Computed values

Q: What does r2SCAN give for CaMgZn2Al (space group I-4m2, tetragonal)?
A: The D(E) averaged from about 0.2 eV below to about 0.2 eV above E_F is 0.461 states/eV per atom, the intraband plasma frequency ω_p (isotropic average) is 6.237 eV, the Drude plasma frequency for light polarized in the basal plane is 6.044 eV, the intraband plasma energy for polarisation parallel to the c axis is 6.605 eV, the ρ × λ (directional average) is 10.93 10⁻¹⁶ Ω m² and the product of resistivity and electron mean free path in the ab plane is 10.95 10⁻¹⁶ Ω m².

Task: estimate the LDA (VWN) result for NbRuSi (space group P-6m2, hexagonal) (+2% equibiaxial strain in (10-10)).
Answer: D(E) averaged from about 0.2 eV below to about 0.2 eV above E_F 0.561 states/eV per atom and average band velocity magnitude at E_F 5.020 10⁵ m/s

Task: estimate the PBEsol result for ZnZr2N (space group R3m, rhombohedral).
Answer: D(E) averaged from about 0.2 eV below to about 0.2 eV above E_F 0.652 states/eV per atom, average band velocity magnitude at E_F 3.034 10⁵ m/s, G_Hill 64.12 GPa, Hill Young's modulus E_H 165.9 GPa, elastic stiffness c11 239.5 GPa and elastic stiffness c12 93.22 GPa

Task: estimate the r2SCAN+SOC result for Nb4N5 (space group I4/m, tetragonal) (uniaxial [100] strain of -0.75%).
Answer: D(E) averaged from about 0.2 eV below to about 0.2 eV above E_F 0.198 states/eV per atom

Q: What does r2SCAN give for SrNbO3 (space group R-3c, rhombohedral)?
A: The D(E) averaged from about 0.2 eV below to about 0.2 eV above E_F is 0.265 states/eV per atom and the energy per atom referenced to the I4/mcm structure is 0.050 meV per atom.

Task: estimate the HSE06 result for ZrTa3C4 (space group Cmmm).
Answer: D(E) averaged from about 0.2 eV below to about 0.2 eV above E_F 0.244 states/eV per atom

Task: estimate the rMS-RPBEl result for LuCoIrGe2 (space group I-4m2, tetragonal).
Answer: D(E) averaged from about 0.2 eV below to about 0.2 eV above E_F 0.352 states/eV per atom

Q: What does r2SCAN+rVV10 give for VTi2SiC4 (space group P3m1, trigonal) (uniaxial [11-20] strain of -1%)?
A: The D(E) averaged from about 0.2 eV below to about 0.2 eV above E_F is 0.315 states/eV per atom.

Q: What does LDA give for Zr2HfC3 (space group Immm, orthorhombic)?
A: The D(E) averaged from about 0.2 eV below to about 0.2 eV above E_F is 0.152 states/eV per atom.

Q: What does HSEsol give for β-MoB (space group Cmcm)?
A: The D(E) averaged from about 0.2 eV below to about 0.2 eV above E_F is 0.336 states/eV per atom and the average band velocity magnitude at E_F is 7.577 10⁵ m/s.

Q: What does HSE06 give for VOs (space group Pm-3m, cubic)?
A: The D(E) averaged from about 0.2 eV below to about 0.2 eV above E_F is 1.023 states/eV per atom and the average band velocity magnitude at E_F is 4.892 10⁵ m/s.

Task: estimate the r2SCAN result for Sr2CuS3 (space group Immm, orthorhombic) (fixed Ba2CuS3 cell).
Answer: D(E) averaged from about 0.2 eV below to about 0.2 eV above E_F 0.124 states/eV per atom

Q: What does HSE06 give for Zr2Nb2CB3 (space group Cmmm)?
A: The D(E) averaged from about 0.2 eV below to about 0.2 eV above E_F is 0.217 states/eV per atom.

Task: estimate the LDA result for Cu3Al (space group I4/mmm, tetragonal).
Answer: D(E) averaged from about 0.2 eV below to about 0.2 eV above E_F 0.305 states/eV per atom, average band velocity magnitude at E_F 9.599 10⁵ m/s and energy per atom referenced to the Fm-3m structure -21.58 meV per atom

Task: estimate the r2SCAN result for CuPt (space group R-3m, rhombohedral).
Answer: D(E) averaged from about 0.2 eV below to about 0.2 eV above E_F 0.477 states/eV per atom and average band velocity magnitude at E_F 6.956 10⁵ m/s

Q: What does AM05 give for tetragonal Pt2Si (uniaxial [001] strain of +2%)?
A: The D(E) averaged from about 0.2 eV below to about 0.2 eV above E_F is 0.242 states/eV per atom, the average band velocity magnitude at E_F is 10.95 10⁵ m/s, the strain-induced change in total energy is 3.574 meV per atom and the uniaxial stress (tension positive) is 3.801 GPa.

Q: What does LDA (VWN) give for VAu (space group P4/nmm, tetragonal) (P = 8 GPa)?
A: The D(E) averaged from about 0.2 eV below to about 0.2 eV above E_F is 1.373 states/eV per atom, the average band velocity magnitude at E_F is 2.056 10⁵ m/s, the spin polarization ratio near the Fermi energy is 3.51 % and the maximum atom-resolved spin moment is 0.159 Bohr magnetons.

Task: estimate the r2SCAN result for Ti2ZnPb (space group P4/mmm, tetragonal) (fixed Ti2ZnGa cell).
Answer: D(E) averaged from about 0.2 eV below to about 0.2 eV above E_F 0.569 states/eV per atom and average band velocity magnitude at E_F 4.485 10⁵ m/s

Task: estimate the rev-vdW-DF2 result for Heusler Pd2InMg.
Answer: D(E) averaged from about 0.2 eV below to about 0.2 eV above E_F 0.388 states/eV per atom and average band velocity magnitude at E_F 9.436 10⁵ m/s

Task: estimate the MS1 result for MgRh2NiC (space group P4/mmm, tetragonal).
Answer: D(E) averaged from about 0.2 eV below to about 0.2 eV above E_F 0.313 states/eV per atom

Task: estimate the r2SCAN result for BaAuMg2Si (space group I4mm).
Answer: D(E) averaged from about 0.2 eV below to about 0.2 eV above E_F 0.380 states/eV per atom, intraband plasma frequency ω_p (isotropic average) 4.168 eV, Drude plasma frequency for light polarized in the basal plane 3.791 eV, intraband plasma energy for polarisation parallel to the c axis 4.836 eV, ρ × λ (directional average) 19.07 10⁻¹⁶ Ω m² and product of resistivity and electron mean free path in the ab plane 20.41 10⁻¹⁶ Ω m²

Task: estimate the HSEsol+SOC result for Ti2RhC (space group P6_3/mmc, hexagonal).
Answer: D(E) averaged from about 0.2 eV below to about 0.2 eV above E_F 0.344 states/eV per atom

Q: What does r2SCAN+D3(BJ) give for Cu2Si (space group Immm, orthorhombic)?
A: The D(E) averaged from about 0.2 eV below to about 0.2 eV above E_F is 0.246 states/eV per atom, the average band velocity magnitude at E_F is 8.669 10⁵ m/s, the intraband plasma frequency ω_p (isotropic average) is 7.256 eV and the ρ × λ (directional average) is 9.381 10⁻¹⁶ Ω m².

Q: What does r2SCAN give for Ba3AlO (space group Pm-3m, cubic) (fixed Ba3InO cell)?
A: The D(E) averaged from about 0.2 eV below to about 0.2 eV above E_F is 0.973 states/eV per atom.